DFT results

Crystal; Symmetry; Case; Method; Remark; Result
CsNaHgBi; #160; -; DFT-r2SCAN; doubtful; cell volume per atom 41.3 Å³/atom
Fe3Co3Ni; #107; (110) in-plane biaxial strain of +2.4%; EAM (force field); -; "strain energy E_s 1.558 meV per atom; avg. in-plane stress (+ = tension) 0.227 GPa"
SrPdPb3; I4mm; -; DFT-HSE06; -; B_0 51 GPa
MgMnZn; #129; -; PET-OMat-S (machine-learned potential); doubtful: it relaxed to a cell whose proportions differ from the given one's by over 8%; "elastic constant C44 45.49 GPa; VRH Poisson's ratio 0.278; polycrystalline longitudinal sound velocity 4.413 km/s; polycrystalline transverse sound velocity 2.449 km/s; Debye temperature Θ_D from the average sound velocity 322.2 K"
RbCoO6Cl; #149; -; DFT-PBEsol; -; formation energy -0.46 eV/atom
SmAuGe; #36; (0001) in-plane biaxial strain of -3%; SevenNet-0 (machine-learned potential); -; cell volume per atom 22.3 Å³/atom
RbKNaP; #186; -; DFT-r2SCAN; -; cell volume per atom 32.2 Å³/atom
NaBaHgSb; #216; -; DFT (LDA); doubtful; hole effective mass (harmonic mean over directions) 1.357 mₑ